* Bi1 S3 Sb1 (C2/m, no. 12): rev-vdW-DF2 average distance between Bi and its 5 nearest neighbours 2.805 Å